Simulation summary

## gas-phase dissociative ionization e⁻ + SiCl3(OiPr) → SiCl3 + OiPr⁺ (rearranged) + 2 e⁻
CCSD(T)//ωB97X-D3(BJ) results
remark: not checked against measurements
thermochemical threshold at 0 K: 10.90 eV